formula; case; method; remark; mean d_C-N at the adsorbate-surface interface [Å]; mean Bader charge of the largest adsorbed fragment of a molecule [e]; change in the cell's dipole moment from the uninhibited surface (positive if its positive end points outward) [e Å]
NH2/NH-terminated amorphous Si3N4 (4.3 NH2/nm², 4.3 NH/nm²); full inhibitor layer of benzaldehyde (bound by benzaldehyde + H* → C7H7O*), 1.16 nm² cell, 4.3 molecules per nm²; r2SCAN+rVV10; "one patch of a glass that a learned potential made; the slab has a lower form; this layer may not form"; 1.44; 0.34; -0.15